Calculated properties

Crystal, Symmetry, System, Functional, Bulk modulus K [GPa]
Pb3ZnSe2Te2, Pmm2, -, DFT (PBEsol), 38
Ba2SrZn3In9, Fmm2, -, PET-MAD-S 1.6 (machine-learned potential), 44
PdCo2Mn, P3m1, -, DFT (PBEsol), 149
ZnHg3Mg2S6, P3m1, keeping the Cd2Hg3ZnS6 lattice, PET-OMat-S (machine-learned potential), 44
Al4Mo3, I4/mmm, -, DFT (PBEsol), 162
VMoCr2N4, P-6m2, "P-6m2 site ordering, fraction of unlike pairs = 9%", PET-OMat-S (machine-learned potential), 319
NiSrCl6, R-3, -, DFT (r2SCAN), 29
Cd2SrBa, R3m, -, MACE-MPA-0 (machine-learned potential), 15
YCa3NP2, Immm, -, optPBE-vdW, 69
Ag4Au, I4/m, -, DFT (LDA), 158
C26H12Se8, P-1, -, PET-MAD-S 1.6+D3(BJ) (machine-learned potential), 10
Fe4CoNi3, P4/mmm, -, PET-OMat-S (machine-learned potential), 159